First-principles data

Crystal, Space group, Theory, Result
ordered Sr₀.₅Ca₀.₅, #51, r2SCAN meta-GGA, color coordinate L* 80; redness (a*) 1; b* coordinate in CIELAB colour space -3; C*_ab 3
La4RhPtBr2, P2/m, r2SCAN+rVV10, color coordinate L* 61; redness (a*) 2; b* coordinate in CIELAB colour space -3; C*_ab 3
Sr₃Ga₄Al₂ intermetallic, #12, r2SCAN meta-GGA, mean interband ε″ (800–2500 nm) 23
calcium scandium gallium sulfide CaScGaS₄, #74, r2SCAN meta-GGA, valence-band separation E_v1 − E_v2 0.08 eV
Mg₂AuZn intermetallic, #11, r2SCAN meta-GGA, average net Bader charge per Mg atom 1.54 e; average net Bader charge per Au atom -2.27 e; average net Bader charge per Zn atom -0.81 e
CdCaSiO₄, #62, r2SCAN meta-GGA, valence-band separation E_v1 − E_v2 0.00 eV
wolframite InTaO4, P2/c, r2SCAN meta-GGA, unsigned quadrupole coupling constant (QCC) of Ta 851 MHz; highest-frequency Ta NQR line 173 MHz
Sc₂Co₂Al intermetallic, #65, r2SCAN meta-GGA, total magnetic moment per atom 0.34 μ_B/atom
Ba2IrAgC, P4/mmm, r2SCAN meta-GGA, Ba 5d projected DOS at the Fermi level (states/eV per Ba atom) 0.67; Ir 5d projected DOS at the Fermi level (states/eV per Ir atom) 0.34; Ag 4d projected DOS at the Fermi level (states/eV per Ag atom) 0.016; C 2p projected DOS at the Fermi level (states/eV per C atom) 0.36
Pd₂BaSbP, #139, r2SCAN meta-GGA, ΔE_f -0.85 eV/atom
CrTlAsO₆, #5, r2SCAN shifted to the HSE06 gap, "refractive index at 29° from [001] at a wavelength of 589 nm 2.36; n (E ∥ b, λ = 589 nm) 2.89; index of refraction at 30° to the a-axis for a wavelength of 589 nm 3.00"
lanthanum yttrium sulfide La₃Y₄S₈, #12, r2SCAN meta-GGA, wavelength of the dip in R(λ) 430 nm; dip reflectivity R_dip 7 %